{"compound": "Fe3Co3Pt2", "space_group": "No. 25", "method": "r2SCAN", "remark": "doubtful: it includes the strain energy of another functional's geometry", "formation energy [eV atom⁻¹]": -0.1}